{"compound": "Al1 Os1", "space_group": "#221", "system": "P trapped at a vacancy of Al", "method": "PBEsol on rescaled r²SCAN geometries", "remark": "not checked against measurements; the lone vacancy reconstructs, with one Os atom moved from its own site to a site of Al", "log10 of the vacancy concentration per host atom required to trap 50% of the P at 100 °C": -89.8, "log10 of the vacancy concentration per host atom required to trap 50% of the P at 400 °C": -49.7, "log10 of the vacancy concentration per host atom required to trap 50% of the P at 800 °C": -31.1}
{"compound": "CH2CHCH adsorbed on Al/Cu-terminated θ-CuAl2(101)", "method": "optB88-vdW//rev-vdW-DF2", "remark": "the same calculation in rev-vdW-DF2 missed its lab check", "formation energy w.r.t. CH4(g) + H2(g) [eV]": 3.05}
{"compound": "reaction Rh(C2H4)2(Cp)* → Rh(cyclo[CCHCHCHCH])(C2H4)2* + H* on Rh(211)", "method": "RPBE//rev-vdW-DF2", "remark": "an adsorbate's ring lies on the surface, and has nearly left its metal; the barrier may be far too high, as the path may not begin at the reactant's lowest pose; only an estimate, as no saddle converged", "forward barrier Ea,fwd, referenced to the adsorbed reactant [eV]": 0.66}
{"compound": "bare Pd(111) surface", "system": "surface Pd atom (bonded to 9 Pd, and to W of the adsorbate; 0.1 Å below the adsorbate-free surface's top heavy atom; one of 2 alike) beside the adsorbed product of the step WCl5 → WCl4* + Cl*, coverage 0.95 per nm²", "method": "RPBE ΔSCF on r²SCAN+rVV10 geometries", "remark": "its lab check passed, but had no case like this; the product may have lower forms", "binding energy of the Pd 3d5/2 photoemission line (zero at the Fermi level, calibrated using one measured line) [eV]": 335.87, "Pd 3d5/2 relative binding energy (substrate line set to zero) [eV]": 0.79}
{"compound": "the gas-phase protolysis BCl(OCH3)2 + CH3OH → B(OCH3)3 + HCl", "method": "ωB97X-D3(BJ)", "activation entropy ΔS‡ at 298 K and 1 bar for the singlet pathway from isolated reactants [J/(mol K)]": -173.4, "ΔZPVE from the separated reactants to the singlet TS [kJ mol⁻¹]": 3.2}
{"compound": "reaction Ni(dmap)2(g) → Ni(s) + Hdmap(g) + CH3N(CH3)CH2C(CH3)O(g)", "system": "Hdmap: 1-dimethylamino-2-propanol, dmap: 1-dimethylamino-2-propoxide", "method": "rev-vdW-DF2", "remark": "this method missed its lab check, putting depositions too far uphill", "electronic reaction energy ΔEr [eV]": 0.12, "reaction free energy at 200 °C with each gas at 1 bar [eV]": -1.15, "reaction free energy at 300 °C with each gas at 1 bar [eV]": -1.39, "reaction free energy at 400 °C with each gas at 1 bar [eV]": -1.63}
{"compound": "the reaction SiH3N(CH3)2* → SiH2N(CH3)2* + H* on Si-terminated TaSi2(10-12) precovered with 11.8 Si per nm²", "system": "1.53 nm² cell", "method": "harmonic transition-state theory on r²SCAN+rVV10//rev-vdW-DF2", "remark": "the same calculation in rev-vdW-DF2 missed its lab check on clean surfaces' barriers; the saddle has no imaginary mode on a rigid slab; may be too fast, as any rise to the separated fragments isn't counted", "log10 kf(200 °C) in s⁻¹": 6.2, "log10 kf(300 °C) in s⁻¹": 7.2, "log10 kf(400 °C) in s⁻¹": 7.8, "reactive sticking coefficient at 300 °C (log10)": -0.7}
{"compound": "W substituting for Al at the coincidence interface of NiAl(110) with Ru(0001)", "system": "one solute atom per 0.93 nm², matched at 8:15 surface cells, rotated by 30°, Ru strained by -0.2% and -2.2%", "method": "DFT (PBEsol)", "remark": "not checked against measurements; an idealized interface, with no sites tried inside the Ru", "energy change on moving the solute from a substitutional site in bulk NiAl to the most stable segregation site [eV]": -0.68}
{"compound": "initially adsorbate-free W(110) slab with H added at an areal density of 1.2 nm⁻²", "system": "recoil ejection of H from the surface, kick along the outward normal to the H atom, which has 3 H-W bonds to the surface and is outermost, 0.85 nm² cell at 0 K, one trajectory after a recoil of 3.276 eV", "method": "r²SCAN molecular dynamics", "potential energy change ΔV at 2.21 fs along the trajectory [eV]": 0.54, "potential energy change ΔV at 4.79 fs along the trajectory [eV]": 1.56, "potential energy change ΔV at 8.27 fs along the trajectory [eV]": 2.51, "potential energy change ΔV at 12.52 fs along the trajectory [eV]": 2.86, "potential energy change ΔV at 19.65 fs along the trajectory [eV]": 3.05}
{"compound": "Ta3N5", "space_group": "Cmcm", "system": "Sr on Ta's site, on the 4c site with 6 N neighbours at a mean 2.08 Å", "method": "r2SCAN meta-GGA", "remark": "this charge state isn't settled", "strontium Bader net charge at a total defect charge of +1 [e]": 1.53, "strontium Bader net charge at a total defect charge of 0 [e]": 1.51, "strontium Bader net charge at a total defect charge of -3 [e]": 1.46}
{"compound": "CO on GaAs(110) with full OH coverage of the top Ga atoms and full H coverage of the top As atoms (one per atom)", "system": "coverage 0.74 per nm², intact", "method": "r²SCAN+rVV10", "remark": "the surface is metastable, as it has a lower form; at best metastable, as a reacted form is lower in r2SCAN+rVV10", "minimum nonbonded C(ads)···H(surf) distance [Å]": 2.26, "maximum change in C–O bond length upon adsorption [Å]": -0.001}
{"compound": "adlayer of MoCp on Si-terminated Mo5Si3(110)", "system": "1.01 nm² cell", "method": "rev-vdW-DF2", "remark": "not checked against measurements; at best metastable in rev-vdW-DF2; a forced packing, past saturation; the program warned about an electronic state", "E_f per adsorbate at 6.0 nm⁻² (average, referenced to Mo(s), CH4(g) and H2(g)) [eV]": 6.40}
{"compound": "hydroxylated (-111) face of monoclinic-phase ZrO2 bearing 4.5 bridging OH groups per square nanometer", "system": "surface Zr atom (bonded to 6 O, and to O of the adsorbate; 1.3 Å below the adsorbate-free surface's top heavy atom) beside intact adsorbed H2O, coverage 0.75 per nm²", "method": "r²SCAN on r²SCAN+rVV10 geometries", "remark": "a bond of the surface opens", "ground-state Bader charge of Zr [e]": 2.69, "net Bader charge of the core-ionized zirconium atom, core-hole charge included [e]": 2.73}
{"compound": "vacant O site near the junction of GeO2 with the (111) surface of Ge", "system": "0.6 Å into the amorphous GeO2 from interface 1, at a site bonded to 2 Ge", "method": "r2SCAN meta-GGA", "remark": "one site in one model; one charge is only metastable; the same calculation in HSE06 missed its lab check", "(+1/0) charge transition level above the Ge VBM [eV]": -1.49, "(0/-1) charge transition level above the Ge VBM [eV]": 0.74, "(-1/-2) charge transition level above the Ge VBM [eV]": 0.81}
{"compound": "(2×1)-reconstructed Si(100) surface with each dimer capped by one OH and one H and all OH on the same side of the row", "system": "band of the Si-H stretch of SiH bonded to three Si (one mode per cell) at the reacting site after the step O-H* + O-HfCl3* → (O)2HfCl2* + HCl (earlier: HfCl4 binds at O-H and loses Cl as HCl), 1.2 nm² cell", "method": "rev-vdW-DF2", "remark": "not checked against measurements; the product may have lower forms", "IR intensity per cell from the dynamic dipole normal to the surface [km/mol]": 11}
{"compound": "CaO (bulk)", "space_group": "Fm-3m", "system": "etch reaction CaO(s) + 2 HCOOH(g) → Ca(HCOO)2(g) + H2O(g)", "method": "RPBE//r²SCAN+rVV10", "remark": "only r2SCAN+rVV10 has a lab check's verdict", "ΔE_overall per atom removed [eV]": -0.13}
{"compound": "orthorhombic YF3", "space_group": "Pnma", "system": "Re on Y's site", "method": "DD-RSH-CAM", "remark": "this charge state isn't settled", "shortest Re–F bond length, q = -4 [Å]": 2.03, "Δr(Re) from the lattice site, q = -4 [Å]": 1.55}
{"compound": "single chromium adatom at the B-type step edge, with its triangular microfacet, on platinum (111)", "method": "DFT (PBEsol)", "first-neighbour Pt distance at the step foot [Å]": 2.45, "Bader net atomic charge at the bottom of the step [e]": 0.95, "size of the Hirshfeld local spin moment at the step foot [μB]": 3.30}
{"compound": "Ar at the Σ19 (116)[1-10] symmetric tilt grain boundary in bcc Mo", "system": "most stable interstitial site, one solute atom per 0.61 nm²", "method": "r2SCAN meta-GGA", "remark": "this method missed its lab check", "segregation energy relative to a substitutional site in bulk Mo (negative = favorable segregation) [eV]": -2.35}
{"compound": "a 6-atom Sb cluster on monolayer 1T-PtSe2", "system": "lowest heaped or upright form", "method": "r²SCAN+rVV10", "shortest Sb-Sb bond length in the cluster [Å]": 2.83, "shortest bond length to surface Se [Å]": 3.28, "cluster charge by Bader (QTAIM) partitioning [e]": 0.21, "net Hirshfeld spin moment of the cluster [μB]": 0.0, "cluster–support adhesion energy, E_adh (gas-phase cluster fixed in the adsorbed geometry as reference, positive for binding) [eV]": 1.09}
{"compound": "copper", "space_group": "#225", "system": "ordered alloy with P on 1 of 16 Cu sites, neutral Cu15P cell of symmetry Im-3m, in tension along [110], other stresses relaxed", "method": "RPBE", "remark": "not checked against measurements; earlier instabilities weren't tested", "ideal strength in tension (first peak of the true stress vs. strain curve) [GPa]": 3.65, "nominal tensile strain at the stress maximum [%]": 7.5, "relative change in ideal tensile strength (ITS) compared with the undoped material [%]": -17.5}
{"compound": "diamond(111), with one H on each top C atom, after adsorbing 9.1 O per nm²", "system": "removal of one surface atom as CO(g), 0.88 nm² cell", "method": "r²SCAN+rVV10", "remark": "not checked against measurements; an upper bound", "energy cost of removal at the easiest site found, with any ligands abstracted from the surface [eV]": 5.28}
{"compound": "V_As near the Al0.25Ga0.75As/GaAs(001) interface, with the Al0.25Ga0.75As pseudomorphic", "system": "6.4 Å into the GaAs from interface 1, at a site bonded to 4 Ga", "method": "HISS", "remark": "one site in one model; the defect moves or rebonds away from this site; not converged with the cell's size; the same calculation in HSE06 missed its lab check", "trap energy ET − EV for the -1/-3 transition, with respect to the GaAs valence band [eV]": 1.04}
{"compound": "tungsten disulphide", "system": "recoiling S atom, 2H polytype, bonded to 3 W, 150-atom cell at 0 K, at r2SCAN+rVV10's lattice, kicked along [-1 0.04 0.96 0.42], 4° from pointing at a bonded neighbour, on a line that passes 0.2 Å from the W atom 2.4 Å ahead", "method": "r²SCAN molecular dynamics", "remark": "not checked against measurements; from the kinematics of one head-on collision with a free atom", "E_min of Xe ions to transfer Ed (any surviving defect) [eV]": 26.0, "minimum incident electron energy to transfer the threshold displacement energy (any surviving defect) [keV]": 200}
{"compound": "h-boron nitride", "space_group": "#194", "system": "boron–aluminum defect pair (B_{N}–Al_{B}), at the measured lattice, charge +3, spin 1/2, about Cs symmetry, nucleus: B with 3 N at 1.43 to 1.55 Å, 2.47 Å from the atom with the most spin", "method": "PBEsol on HSE06 geometries", "¹¹B isotropic HFCC [MHz]": 12.6, "dipolar hyperfine coupling T of ¹¹B (A∥ = a_iso + 2T) [MHz]": -1.05, "e²qQ/h for ¹¹B [MHz]": 3.28, "∫(ρ↑ − ρ↓) dV over the atom's Voronoi cell [electrons]": 0.029}
{"compound": "monoclinic HfO2", "space_group": "P21/c", "system": "In on Hf's site next to interstitial H, charge +1, spin 1/2, about C1 symmetry, nucleus: O with 3 Hf at 2.09 to 2.14 Å and 1 O at 2.32 Å, 2.32 Å from the atom with the most spin", "method": "HSE06 hybrid DFT", "p contribution to the site's PAW-sphere spin magnetisation [electrons]": 0.265}
{"compound": "Si3Ge (P-4m2) doped with vanadium to 7.5×10²⁰ cm⁻³ (2.08% of the silicon sites)", "system": "ordered alloy, periodic array of neutral dopants, site beside 2 Si and 2 Ge, at the undoped r2SCAN lattice, site symmetry mm2, no spin-orbit coupling", "method": "r2SCAN meta-GGA", "remark": "not checked against measurements; another form is close in energy, and other methods may prefer it", "ΔE on doping, lowest split VBM level (majority spin) [eV]": -0.238, "spectral weight w of the lowest-lying sublevel of the majority-spin valence-band edge [%]": 78, "energy of the second-lowest majority-spin VBM-derived level relative to the undoped VBM [eV]": 1.018, "spectral weight of the 2nd-lowest sublevel of the split VB edge for majority spin [%]": 9, "dopant-induced energy shift of the third-lowest component of the split VBM, majority-spin channel [eV]": 1.160, "majority-spin spectral weight of the third-lowest level of the split top of the valence band [%]": 8}
{"compound": "fourth transition state in the aqueous cleavage of the Si-N bond of Si(OH)2F-NHSiH3 (a cluster model of silicon nitride) by HF with H3PO4", "system": "3 further explicit waters, etchant at 1 mol/L, its parts already together, associative path; at this point: Si-N breaks", "method": "B3LYP-D4/C-PCM", "Si–N distance to the leaving group [Å]": 2.771, "imaginary-mode frequency νi (magnitude) [cm^-1]": 40}
{"compound": "product complex of the gas-phase protolysis Ti(N(CH3)2)4 + (CH3)3CNH2 → Ti((CH3)3CNH)(N(CH3)2)3 + HN(CH3)2", "system": "singlet", "method": "r²SCAN-D4//ωB97X-D3(BJ)", "remark": "not checked against measurements", "relative enthalpy ΔH at 298 K (isolated reactants taken as zero) [kJ mol⁻¹]": -23.5}
{"compound": "4H-silicon carbide", "system": "sulfur–nitrogen defect pair (S_{C}–N_{C}), in its lowest form at each charge", "method": "DD-r²SCAN", "remark": "not checked against measurements", "donor level (1+/0) above Ev [eV]": 3.13, "d(ET − EV)/dp, +1/0 level [meV/GPa]": 5, "d(EC − ET)/dp, +1/0 level [meV/GPa]": -2}
{"compound": "dissociation of adsorbed CH3CH(CH2)N into adsorbed CH3CH(CH)N and H on the Co/Si-terminated CoSi2(110) surface", "method": "RPBE//rev-vdW-DF2", "forward barrier Ea,fwd, referenced to the adsorbed reactant [eV]": 0.49}
{"compound": "the aqueous cleavage of the Si-N bond of Si(OPO(OH)2)(OH)2-NHSiH3 (a cluster model of nitride in phosphoric acid) by F⁻ with NH4⁺", "system": "3 further explicit waters, etchant at 1 mol/L, its parts already together, associative path", "method": "B3LYP-D4/C-PCM", "remark": "this method missed its lab check; a deeper minimum may come first, from which it would be higher; ωB97M-V's Si-N barriers are far below those from measured etch rates", "increase in Gibbs energy at 25 °C across the pair of points setting the barrier in ωB97M-V [kJ mol⁻¹]": 41.6}